DFT results

CH3N(C)CH2CH(CH2)O/Ni(111); rev-vdW-DF2; smallest bond length between C of the adsorbate and Ni of the surface: 1.84 Å; smallest bond length between O of the adsorbate and Ni of the surface: 1.92 Å; d_max(C-N) within the adsorbate: 1.47 Å; maximum C-C bond length within the adsorbate: 1.53 Å; C–O bond length in the adsorbate: 1.45 Å